tungsten(III) oxide in #167 by DFT (r2SCAN) -> formation energy per atom -1.66 eV atom⁻¹
YZrMo4 in #216, neutral Y-on-Zr antisite, 24-atom simulation cell, with respect to the elemental phases by SevenNet-l3i5 (machine-learned potential) -> E_f 0.45 eV
SrRh2Sn2 in #129, (1 0 0) surface plane, slab thickness = 4.5 Å by hybrid DFT (HSE06) -> work function Φ 3.58 eV
Ti3Mo3Al2 in #155, (10-10) surface plane, slab thickness = 10.2 Å by hybrid DFT (HSE06) -> calculated energy band gap 0.00 eV
PbTiAlSnO6 in #6 by DFT (PBEsol) -> formation energy per atom -2.22 eV atom⁻¹
HfV8MoW2 in #156 by revTPSS -> density of states N(E) averaged over approximately EF ± 0.4 eV 0.750 states/eV per atom
ScFe4Si2 in P42/mnm by DFT (PBEsol) -> density of states N(E) averaged over approximately EF ± 0.4 eV 0.846 states/eV per atom, spin polarisation near the Fermi level -3.51 %, largest on-site spin moment 0.939 μB
Ba2ZrMnO6 in #225 by mBJ (remark: not the ground state) -> total magnetic moment per atom 0.30 μ_B/atom